First-principles data

Co7Al3 (space group C2/m, no. 12) by r²SCAN => mean energy of a set of vacancies 1.24 eV